## GaN, $\mathrm{B_{Ga}}$-$\mathrm{V_{Ga}}$ associate, charge -1, spin 1, about C1 symmetry, nucleus: Ga with 4 N at 1.92 to 1.96 Å, 5.26 Å from the atom with the most spin
DD-PBE0 on HSE06 geometries results
quadrupole coupling eQVzz/h of ⁶⁹Ga: 12.2 MHz
net spin on the atom (in its Voronoi cell): -0.005 electrons

## beta-Ga$_{2}$O$_{3}$, $\mathrm{V_{Ga}}$ defect, charge +1, spin 1, on the Ga site with 4 O at a mean 1.84 Å, about C1 symmetry, nucleus: Ga with 5 O at 1.88 to 2.05 Å, part of the defect, 3.5 Å from the atom with the most spin
DD-PBE0 on HSE06 geometries results
remark: a lower, rearranged state exists; the state is in doubt
quadrupole coupling eQVzz/h of ⁶⁹Ga: -26.1 MHz
net spin on the atom (in its Voronoi cell): -0.002 electrons